Calculated properties

According to r2SCAN meta-GGA, Ga3PdCo2 (P4/mmm) has a dNN(Co–Ga) of 2.46 Å and a dNN(Pd–Ga) of 2.66 Å.
According to r²SCAN+U+rVV10, CsAg2MnCl6 (P-1) has a dNN(Mn–Cl) of 2.50 Å, a dNN(Ag–Cl) of 2.55 Å and a dNN(Cs–Cl) of 3.44 Å.
According to r2SCAN meta-GGA, In2Pt4Sr3 (C2/m) has a dNN(Pt–In) of 2.68 Å, a nearest-neighbour spacing d(Pt–Pt) of 2.74 Å and a dNN(Sr–Pt) of 3.12 Å.
According to r2SCAN meta-GGA, TiLa2CaO6 (P2_1/c) has a dNN(Ti–O) of 1.96 Å, a dNN(Ca–O) of 2.29 Å and a dNN(La–O) of 2.38 Å.